DFT results

Compound	Space group	System	Method	Remark	Result
La3YSc2O6	C2/m	under uniaxial strain of -1% in the [001] direction	r2SCAN meta-GGA	-	near-Fermi-level density of states (DOS, window half-width ≈ 0.4 eV) 0.324 states/eV per atom; energy difference ΔE with respect to the unstrained lattice 0.906 meV per atom; uniaxial tensile stress (negative in compression) -1.408 GPa
LaY2Co2B2O3	I4/mmm	-	DFT (PBEsol)	-	cell volume per atom 12.3 Å³ per atom
Ta4Ru5Al	P4/mmm	-	rSCAN	doubtful: it includes the strain energy of another functional's geometry	formation energy -0.49 eV per atom
Ni5Al	Pmmn	-	DFT (PBEsol)	-	bulk elastic modulus 213 GPa